Simulation summary

| compound | space group | case | theory | remark | result |
|---|---|---|---|---|---|
| Rb₂RuF₈ | C2/m | - | r2SCAN shifted to the HSE06 gap | - | computed onset above band gap 0.24 eV; efficiency of an ideal solar cell 0.5 μm thick by direct absorption 0.5 % |
| Rb2Te5 | C2/m | - | r2SCAN+rVV10 shifted to the HSE06 gap | - | direct absorption at 589 nm 29 per μm |
| ScAlN$_2$ | Pmc2$_1$, #26 | nitrogen on the aluminum site (NAl) | r2SCAN with HSE06 band edges | - | transition level below conduction band (-3/-4) 0.99 eV |
| P42/nmc ZrO2(101) on R-3m Bi2GeTe4(0001) | - | - | r2SCAN+rVV10 with HSE06 band edges | this method missed its lab check | conduction offset (film less substrate) 2.76 eV |
| Li$_6$CrI$_8$ | I4/mmm, #139 | - | r2SCAN+SOC | - | magnetic anisotropy constant 0.037 MJ/m³; magnetic anisotropy energy 0.096 meV per magnetic atom |
| SnBS$_3$ | P2$_1$/c, #14 | - | r2SCAN+SOC | - | undoped conductivity over relaxation time (900 K) 9.3e-05 ×10¹⁸ per Ω m s |
| FeCoRh$_4$Ga$_2$ | P4/mmm, #123 | - | r2SCAN+SOC | - | orbital moments (spins along c, Fe) 0.061 μB; orbital moments (spins along c, Rh) 0.021 μB; orbital moments (spins along a, Fe) 0.059 μB; orbital moments (spins along a, Rh) 0.021 μB |
| Ba$_4$Nb$_2$TeO$_{12}$ | R3m, #160 | oxygen interstitial (O$_{\mathrm{i}}$), growth conditions giving the lowest defect formation energy | r2SCAN with HSE06 band edges | - | formation energy with Fermi level at valence band top (charge +3) -0.22 eV |
| 1L BiOBr supported on Cd (0001) | - | - | r2SCAN+rVV10 with HSE06 band edges | this method failed a lab check: a barrier's change between two contacts, against spectra | electron barrier -0.52 eV |
| La2Mg4RuPt | Amm2 | - | r²SCAN | - | field gradient Vzz (Pt) 29.6 ×10²¹ V/m²; field gradient's asymmetry (Pt) 0.29 |
| SnGe$_2$Si | I$\bar{4}$2d, #122 | neutral vacant tin site (VSn), tin chemical potential at its upper limit | r²SCAN | ends as Si on Sn's site beside a vacancy of Si | formation energy 2.85 eV |
| Pd$_3$AgAu | C2/m, #12 | - | r²SCAN | - | field gradient Vzz (Au) -2.76 ×10²¹ V/m²; field gradient's asymmetry (Au) 0.50; quadrupole coupling size (Au) 36.4 MHz; highest NQR line (Au) 19.0 MHz |
| InF$_3$ | R$\bar{3}$c, #167 | substitutional hafnium on the indium site (HfIn), growth conditions giving the lowest defect formation energy | r2SCAN with HSE06 band edges | further charges may be stable | formation energy with Fermi level at valence band top (charge +1) -5.32 eV |
| Sr$_2$Pt$_3$AuGa$_4$ | P$\bar{4}$m2, #115 | - | r²SCAN | - | quadrupole coupling size (Au) 263 MHz; highest NQR line (Au) 132 MHz |
| LaY$_2$Mg$_2$ | Cmcm, #63 | - | r²SCAN | - | energy above hull 23 meV/atom; states at Fermi level 0.98 per eV per atom; unenhanced Sommerfeld coefficient 11.55 mJ/(mol K²) |
| R-Nb$_2$O$_5$ | C2/m, #12 | oxygen interstitial (O$_{\mathrm{i}}$), growth conditions giving the lowest defect formation energy | r2SCAN with HSE06 band edges | further charges may be stable | formation energy with Fermi level in mid gap 1.80 eV |
| Rh$_2$AuGa | P4/mmm, #123 | - | r²SCAN | - | field gradient Vzz (Au) 2.50 ×10²¹ V/m²; field gradient's asymmetry (Au) 0.00; quadrupole coupling size (Au) 33.0 MHz; highest NQR line (Au) 16.5 MHz |
| Fe3Co4Ge2 | P-3m1 | - | r²SCAN | - | colour CIELAB (C*) 5 |
| CrCo$_5$ | Amm2, #38 | - | r2SCAN+SOC | - | orbital moments (spins along a, Cr) -0.011 μB |
| Mn$_2$FeO$_4$ | C2/c, #15 | - | r2SCAN+U | - | electrons per atom (filled shells, Mn 3d) 5.0; band centre from the valence band top (filled shells, Mn 3d) -3.53 eV; electrons per atom (filled shells, Fe 3d) 5.7; band centre from the valence band top (filled shells, Fe 3d) -6.59 eV; electrons per atom (filled shells, O 2p) 5.2; band centre from the valence band top (filled shells, O 2p) -4.16 eV |
| MnPtAuZn | P4mm, #99 | - | r2SCAN+SOC | - | orbital moments (spins along c, Mn) 0.025 μB; orbital moments (spins along a, Mn) 0.011 μB |
| Ti$_3$CoNi$_2$ | P4/mmm, #123 | - | r2SCAN+SOC | - | magnetic anisotropy constant -0.019 MJ/m³; magnetic anisotropy energy -0.0093 meV per magnetic atom |
| Sc$_2$ZrCo$_2$ | P4/mbm, #127 | - | r2SCAN+SOC | - | orbital moments (spins along [1 −1 0], Sc) -0.005 μB |
| Ag$_3$SbS$_4$ | Pmn2$_1$, #31 | - | GW (G0W0 from r2SCAN) | - | computed band gap 1.33 eV |